First-principles data

Crystal; Space group; Method; Remark; Highest-frequency Γ mode without LO–TO splitting [1/cm]
NaMgCuSe2; P2/c; GGA-PBEsol; without LO-TO splitting; 336